crystal & space group & method & magnetic moment [μ_B/atom] \\
\hline
Ag1 F1 & P6$_{3}$/mmc & r2SCAN & 0.0 \\